Compound; Space group; System; Method; Work function [eV]
BaIrGe3; I4mm; (101) surface, ending in Ba over Ge and Ir; DFT (r2SCAN); 1.82
tetragonal thulium iron silicide TmFe2Si2(001) surface; I4/mmm; outermost layer Tm, subsurface Si; DFT (r2SCAN); 2.67
Ta3B4; Immm; (112) surface, ending in B over TaB; DFT (r2SCAN); 4.40
orthorhombic Co-Ga compound Co3Ga(010) surface; Pmmn; outermost layer CoGa, subsurface 2 Co; DFT (r2SCAN); 4.39
tetragonal lanthanum rhodium carbide LaRhC2(100) surface; P41; outermost layer La2C, subsurface Rh2C3; DFT (r2SCAN); 3.32
orthorhombic niobium tungsten molybdenum boride NbWMo2B4(100) surface; Amm2; outermost layer NbB, subsurface MoB; DFT (r2SCAN); 3.81
tetragonal plutonium iridium silicide PuIr2Si2(101) surface; P4/nmm; outermost layer half a layer of Pu, subsurface IrSi; DFT (r2SCAN); 3.60
tetragonal scandium vanadium phosphide ScVP(101) surface; P4/nmm; outermost layer half a layer of Sc, subsurface V; DFT (r2SCAN); 3.16
tetragonal niobium nickel germanide Nb9Ni4Ge(100) surface; I4/mcm; outermost layer Ni, subsurface Nb; DFT (r2SCAN); 4.09
tetragonal La-Au-Ga-Al compound La2AuGaAl6(001) surface; P4mm; outermost layer La, subsurface Al; DFT (r2SCAN); 2.48
orthorhombic Ca-Mg-Pt compound Ca2MgPt2(001) surface; Immm; outermost layer Ca, subsurface MgPt2; DFT (r2SCAN); 2.42
In8IrO8; Fm-3m; (111) surface, ending in 3 O over 4 In; DFT (r2SCAN); 5.47
LaMgPt; P-62m; (10-10) surface, ending in La over Pt; DFT (r2SCAN); 2.66
tetragonal bismuth copper sulfide BiCu3S4(001) surface; I-42m; outermost layer half a layer of Cu, subsurface 2 S; DFT (r2SCAN); 5.62
tetragonal Au-Ag-Al compound Au2AgAl(001) surface; P4/mmm; outermost layer Au, subsurface Al; DFT (r2SCAN); 4.79
laitakarite (Bi4Se2S); -; (0001) slab, outermost layer Bi, subsurface Bi; r2SCAN+rVV10; 4.36
MnCo3Al2; P-3m1; (0001) surface, ending in Al over Co; DFT (r2SCAN); 4.36
hexagonal Sr-Ni-Al compound SrNi2Al9(10-10) surface; P6/mmm; outermost layer SrAl, subsurface 2 Al; DFT (r2SCAN); 3.58
CrTi2S6; C2/m; (10-1) surface, ending in S over S, Cr and S; r2SCAN+rVV10; 6.18
tetragonal Ag6GeO4(SO4); I41/amd; (001) slab, outermost layer 4 Ag, subsurface 2 O; DFT (r2SCAN); 4.32
A15 Mo3Ge(100) surface; -; outermost layer Mo2Ge, subsurface Mo; DFT (r2SCAN); 4.53
YCo2Si; Cmcm; (010) surface, ending in Y over Co; DFT (r2SCAN); 3.05
rhombohedral magnesium manganese indium selenide MgMnIn4Se8(0001) surface; R3m; outermost layer In, subsurface 4 Se; r2SCAN+rVV10; 6.21
hexagonal barium tantalum sulfide BaTaS3(11-20) surface; P63/mmc; outermost layer half a layer of S, subsurface BaTaS; DFT (r2SCAN); 3.84